Simulation summary

With HSE06+D3, we obtain for CdI2-type SiS2 (ε_[11-20] = -1%, uniaxial) a lowest optical phonon at the zone centre (negative if imaginary) of 241.4 cm⁻¹.
Calculations on Ca2La4Pb2ON (space group No. 139) (lattice parameters set to Ca2La4Sn2ON values) with DFT (PBEsol) yield a lowest optical phonon at the zone centre (negative if imaginary) of 56.42 cm⁻¹.